Simulation summary

Task: estimate the DFT-r2SCAN result for Fe16Ag2Ga5Te4 (iron silver gallium telluride) (P4/mmm).
Answer: enthalpy of formation 0.05 eV per atom

Task: estimate the RPBE result for the (010) surface of Hf2Si2AsTe (Pmna) (slab: large).
Answer: DFT-RPBE adsorption energy E_ads of H -0.12 eV, *OH adsorption energy ΔE from RPBE 0.39 eV and E_ads(H) − E_ads(OH) (RPBE) -0.51 eV

Q: What does DFT-r2SCAN give for the (001) surface of Mo3GaSi5 (molybdenum gallium silicide) (Pnma)?
A: The surface energy γ is 2.08 J/m².

Q: What does DFT-r2SCAN give for RbSiTe2 (I-42m)?
A: The calculated density is 3.16 g/cc and the cohesive energy E_c is 3.09 eV per atom.